Computed values

crystal & space group & system & theory & result \\
\hline
ordered InP0.25As0.5Sb0.25 & Amm2 & under uniaxial strain of +1.6% in the [010] direction, other dimensions fixed & MACE-MPA-0 (machine-learned potential) & ΔE vs. the undeformed cell 1.875 meV per atom; uniaxial stress (+ tensile, − compressive) 1.217 GPa \\
Co2NiSi6 & Immm & at 5 GPa & PBE & cell length a 3.765 Å; lattice constant b 5.326 Å; length of lattice vector c 11.28 Å; density 5.065 g/cc; average nearest-neighbor distance ⟨dNN⟩ 2.296 Å; shortest Ni nearest-neighbour distance 2.315 Å \\